Calculated properties

* wurtzite ZnO (space group No. 186), Co_{Zn} defect, neutral, 3 unpaired electrons, 1e20 defects/cm³: r²SCAN + T-matrix and Boltzmann transport (remark: this method missed its lab check; leaves out scattering by the defect's spin or reorientation; the change in the bonds probably reaches beyond the atoms calculated) mean phonon-defect scattering rate from the force-constant change alone (1.5 THz) 0.071 ns⁻¹, mean phonon-defect scattering rate from the force-constant change alone (2 THz) 0.20 ns⁻¹, mean phonon-defect scattering rate from the force-constant change alone (3 THz) 1.3 ns⁻¹, mean phonon-defect scattering rate from the force-constant change alone (4 THz) 1.2 ns⁻¹
* Ru(10-10) with its terrace covered by 4.4 F per nm², etch step *RuO3 + *F → RuO3F(g) (the Ru is an adatom, and takes F from the terrace), 0.92 nm² cell: transition-state theory on RPBE//r²SCAN+rVV10 (remark: not checked against measurements; its electronic state is in doubt; r2SCAN+rVV10's magnetism here may be an artefact; the products lie above the transition state; the saddle may be that of another motion) log10 of the rate constant of crossing the barrier in s⁻¹ (25 °C) 10.6, log10 of the rate constant of crossing the barrier in s⁻¹ (250 °C) 11.5, log10 of the rate constant of crossing the barrier in s⁻¹ (600 °C) 12.0
* extra Mn atom in OSG (SiCOH) in which one quarter of the bridges are CH2, charge +2, mean over cells' lowest sites: r²SCAN (remark: the glass is a bond-switching model) Bader charge of Mn 1.55 e, net spin moment 5 μB
* CH3CH2I(ads) → CH2CH2I(ads) + H(ads) on Ir(111) at a CO precoverage of 7.8 nm⁻², 1.03 nm² cell: rev-vdW-DF2 (remark: the barrier may be too high, as the path starts above the reactants' lowest state; the layer rearranges into a higher form than its reference, and a lower one may exist) C-H distance in the transition state (breaking bond) 1.54 Å, magnitude of the transition state's imaginary frequency (rigid slab) 793 cm-1, net Bader charge on the adsorbate in the transition state 0.37 e, zero-point correction to the forward barrier -0.14 eV
* subsurface C interstitial in Mo(111), 1.9 C atoms/nm², most stable site 2.15 to 4.3 Å deep: rev-vdW-DF2 largest displacement of a host atom 0.50 Å, strain energy of the host lattice 1.55 eV
* amorphous multicomponent oxide with In, Ga and Zn cations in a mole ratio of 1:1:2, O atom (bonded to 1 Ga and 3 Zn at 1.88 to 2.13 Å), defect-free, quenched sample 8: r²SCAN with semicore states (remark: such values missed their lab check; a learned potential made the glass) quadrupole coupling C_Q of ¹⁷O -2.07 MHz
* interstitial oxygen in amorphous indium gallium zinc oxide (In:Ga:Zn = 1:3:6), at a site where it rests at charge 0 as a peroxide ion, with O bonded to Zn at 1.92 Å, Zn at 1.95 Å, Zn at 2.24 Å, and O bonded to Zn at 1.98 Å, Zn at 2.10 Å: r²SCAN (remark: a learned potential made the glass; not checked against measurements, and a related check on crystals missed; one site in one model; includes a lasting rearrangement of the glass) transition level above valence band (0/-2) 0.42 eV
* hydroxylated α-cristobalite SiO2(101) (single silanols, 4.9 OH/nm²), band of the rock of CH2 bonded to C and N (mixed with the rock of CH3 bonded to C; the lower in wavenumber of 2 such; 2 modes per cell) at the reacting site after the step O-SiMe3* + SiH2(NEt2)2 → O-SiH2(NEt2)* + SiMe3(NEt2) (earlier: SiMe3(NMe2) binds at O-H and loses NMe2 as HNMe2), 1.6 nm² cell: r²SCAN+rVV10 (remark: such values missed their lab check in r2SCAN+rVV10; the product may have lower forms) harmonic wavenumber of the band's lowest mode 783 cm-1, harmonic wavenumber of the band's highest mode 790 cm-1
* Nb (space group No. 229), Ca diffusing by the vacancy mechanism, on Nb's site, paired with a vacancy of Nb: r²SCAN Bader charge of Ca (at the transition state) 1.12 e, magnetic moment of Ca (at the transition state) 0 μB, relaxation volume (at the transition state) 1.6 Å³, shortest Ca-Nb distance (at the transition state) 2.96 Å
* zinc-blende BN, Al_{B} defect, neutral: PBEsol (partly with r²SCAN force constants) + T-matrix (remark: not checked against measurements) lowest resonant phonon-scattering frequency (sharp or broad, from the scattering phase shifts) 11 THz
* anatase TiO2, Ni_{Ti} defect, charge +1, spin 1/2, about Cs symmetry, nucleus: Ti with 6 O at 1.81 to 2.17 Å, 2.17 Å from the atom with the most spin: r²SCAN on HSE06 geometries (remark: hardly checked against measurements for such a metal; a lower, rearranged state exists; in a test radical the isotropic part was over 25% off the all-electron value) isotropic ⁴⁷Ti hyperfine coupling a 3.13 MHz, axial ⁴⁷Ti hyperfine coupling b (A∥ = a + 2b) 0.12 MHz
* clean Au(111), etch step Cl2(g) → Cl (on 2 Au) + Cl (on 3 Au) (Cl2 breaking its Cl-Cl bond), 1.16 nm² cell: r²SCAN+rVV10 (remark: a structure isn't fully relaxed) zero-point correction to the activation barrier (from the start of the path) 0.00 eV, zero-point correction to the transition-state energy (relative to the separated reactants) -0.01 eV
* alpha-Al2O3 (space group No. 167), Na_{Al} defect, charge +1, C3 symmetry, atom: the defect's Na, with 6 O as neighbours: r²SCAN (remark: the ground state's spin is unsure; a nearby empty level may soften the modes too much) single-atom (Einstein) wavenumber (stiffest axis, with all other atoms held) 362 cm-1, single-atom (Einstein) wavenumber (middle axis, with all other atoms held) 361 cm-1, single-atom (Einstein) wavenumber (softest axis, with all other atoms held) 280 cm-1
* ordinary near-interfacial Si–Si bond in a SiO2-on-Si0.75Ge0.25(001) stack (Si0.75Ge0.25 strained to a_∥ = a_Si), 1.6 Å into the Si0.75Ge0.25 from interface 1, at a site bonded to 1 O + 3 Si: HSE (remark: one site in one model) shortest distance across the site, Si-Si (charge state +2) 3.20 Å
* gaseous YCl3(py), name: trichloro(pyridine)yttrium: ωB97M-V//ωB97X-D3(BJ) C 2p share of the extra electron's orbital in the relaxed anion 71 %, N 2p share of the extra electron's orbital in the relaxed anion 22 %, root-mean-square radius of the extra electron's orbital in the relaxed anion 2.0 Å
* non-polar orthorhombic (Pbcn) HfO2 with Y on 3.12% of the cation sites and H on 1.56% of the anion sites, stress-free, one quasi-random Hf31YO63H cell: r²SCAN+rVV10 effective coordination number of H 2.9, mean bond length of H 2.122 Å
* zircon-type ZrSiO4, Be_{Zr} defect: HSE (remark: a charge may not be stable) highest stable charge 3 e
* H/Si(100)-(2×1) (two H per dimer, one on each atom), one impact of a neutral 50 eV Ar atom, incident at 55° from the normal, on a line that passes 1.74 Å from H 1.4 Å above the top and 0.54 Å from H 1.4 Å above the top, slab at 0 K, depths below the host's highest atom, negative above it: r²SCAN molecular dynamics (remark: one trajectory, not a mean) kinetic energy of the slab (at 0.8 fs) 0.00 eV, kinetic energy of the slab (at 5 fs) 0.00 eV, kinetic energy of the slab (at 9.2 fs) 0.01 eV, kinetic energy of the slab (at 13.4 fs) 0.07 eV, kinetic energy of the slab (at 17.6 fs) 0.25 eV, kinetic energy of the slab (at 21.9 fs) 0.34 eV
* bare, unpassivated (-111) surface of the monoclinic polymorph of ZrO2, Cl atom (bonded to 2 Zr of the surface) of reacted WCl6 (split into Cl5W (on O and Zr) and Cl (on Zr)), coverage 0.75 per nm²: r²SCAN ΔSCF on r²SCAN+rVV10 geometries (remark: its lab check passed, but had no case like this; other products may be lower) core-level Cl 2p3/2 binding energy (from the vacuum level of the adsorbate-free surface, calibrated to one measured line) 203.05 eV
* perovskite cell of 8 SrZrO3 units with co-substitution of 1 Zr by Al and 1 O by F, lowest arrangement found, stress-free, space group P1, pseudocubic axes a ≤ b ≤ c: DFT-LDA (remark: not checked against measurements; the cell is polar, so this may be a frozen ferroelectric's response; includes local shifts around the defects) ionic polarization from formal charges 2.9 μC/cm²
* Al3Pd2 (space group No. 164), isolated [10-10] nanowire with a diameter of 0.44 nm, made, 7 atoms per repeat, as Al4Pd3, 300 K, current along the wire: r²SCAN (remark: not checked against measurements; partly reconstructed from the ideal cut; magnetic here, unlike the bulk, perhaps spuriously; another spin state competes) ballistic conductance (Fermi level shifted by -0.2 eV) 1.01 G₀, ballistic conductance (Fermi level shifted by -0.1 eV) 1.20 G₀, ballistic conductance (Fermi level shifted by +0.1 eV) 1.69 G₀, ballistic conductance (Fermi level shifted by +0.2 eV) 1.49 G₀
* gallium zinc oxide (amorphous, 1 Ga per 1 Zn), O atom (bonded to 1 Ga and 2 Zn; 3.00 Å from the defect) at an O vacancy holding one H (charge +1; as H on metal; the missing O was bonded to 2 Ga and 1 Zn; nearest metals Ga at 1.5 Å, Ga at 2.1 Å, Zn at 2.3 Å, Ga at 3.3 Å and Ga at 3.4 Å): LAK on r²SCAN geometries (remark: such values missed their lab check; a learned potential made the glass; the sign means little, as η is near 1) quadrupole coupling C_Q of ¹⁷O 4.03 MHz
* α-GaN, S_{N}-Cd_{Ga}, charge 0, Cs symmetry, local vibrational mode: the highest of 3, in a phonon gap: PBEsol at r²SCAN's lattice (remark: its lab check passed, but had no case like this) harmonic wavenumber 415 cm-1
* rock salt AlN with Zn on 4.17% of the cation sites and O on 4.17% of the anion sites, stress-free, one quasi-random Al46Zn2N46O2 cell: r²SCAN+rVV10 (remark: this method missed its lab check) energy relative to the wurtzite phase 316.1 meV per formula unit
* cubic Y2O3 (space group No. 206), Al_{Y}-Al_{Y}, charge -1, spin 1/2, on the Y site with 6 O at a mean 2.28 Å and the Y site with 6 O at a mean 2.28 Å, about C1 symmetry, nucleus: Al with 4 O at 1.82 to 1.86 Å, part of the defect, 3.26 Å from the atom with the most spin: HSE (remark: the isotropic part lacks core polarization) isotropic ²⁷Al hyperfine coupling a 28.7 MHz, axial ²⁷Al hyperfine coupling b (A∥ = a + 2b) 0.64 MHz
* gaseous IrF2Cl2, name: dichlorodifluoroiridium: G0W0@ωB97X-D3(BJ)//ωB97X-D3(BJ) (remark: not checked against measurements) binding energy of occupied level 13 (counted from the highest, with levels of like energy grouped) 15.2 eV, binding energy of occupied level 14 (counted from the highest, with levels of like energy grouped) 15.3 eV, binding energy of occupied level 15 (counted from the highest, with levels of like energy grouped) 15.8 eV, binding energy of occupied level 16 (counted from the highest, with levels of like energy grouped) 15.8 eV, binding energy of occupied level 17 (counted from the highest, with levels of like energy grouped) 16.0 eV, binding energy of occupied level 18 (counted from the highest, with levels of like energy grouped) 16.5 eV
* the reaction Al(CH3)2Cl2* + RuCl3* → Ru(CH3)Cl3* + Al(CH3)Cl2* on Al/Ru-terminated RuAl(110): RPBE//rev-vdW-DF2 (remark: this method puts whole depositions too far uphill; a bond is so stretched that an adsorbate may be little more than its pieces) reaction energy (each species adsorbed separately) -1.16 eV
* adsorbed zinc cluster of 4 atoms on single-layer WS2, lowest form found, unreacted with the surface: rev-vdW-DF2 (remark: the same calculation in r2SCAN+rVV10 missed its lab check) binding energy per atom against isolated adatoms (positive if bound) 0.15 eV, energy to detach one atom as an isolated adatom 0.24 eV, energy per atom relative to the bulk metal 0.81 eV, binding energy per atom against free atoms (positive if bound) 0.30 eV, energy to split into adsorbed clusters of 2 and 2 atoms 0.43 eV
* aqueous [TiO(C2H3O2)2(OH)2]²⁻, distorted octahedral, singlet, ligand bound by 3 carboxyl O; ligand, in any protonation state: acetate: ωB97M-V/SMD//B3LYP-D4 with no outer waters intrinsic atomic orbital charge on Ti 1.33 e, mean intrinsic atomic orbital charge per acetate ligand -0.71 e, mean intrinsic atomic orbital charge per hydroxide ligand -0.55 e, intrinsic atomic orbital charge on the oxo ligand -0.82 e, intrinsic atomic orbital charge on the most positive H 0.375 e
* deprotonation of aqueous [V(NH3)(H2O)5]³⁺ to give [V(NH3)(OH)(H2O)4]²⁺ and H⁺: r²SCAN-D4/SMD//B3LYP-D4 with 12 explicit outer waters (remark: the same calculation in ωB97M-V/SMD missed its lab check; the method's mean absolute error on like measurements is 2.6 log units) pKa at 25 °C -2.0
* Ag (space group No. 225), Si diffusing by the vacancy mechanism, on Ag's site, paired with a vacancy of Ag: r²SCAN Bader charge of Si (at the transition state) 0.22 e, magnetic moment of Si (at the transition state) 0 μB, relaxation volume (at the transition state) -5.7 Å³, shortest Si-Ag distance (at the transition state) 2.53 Å
* reaction of Rh(C5H7O2)(cod) with SiCl4 in the gas phase to give Rh(cod)Cl and SiCl3OC(CH3)(CHC(CH3)(O)), acac: acetylacetonate, cod: 1,5-cyclooctadiene: PW6B95-D3(BJ)//ωB97X-D3(BJ) (remark: not checked against measurements) transition-state enthalpy at 298 K (relative to the separated reactants, singlet path, step 1 of 2) 40.2 kJ/mol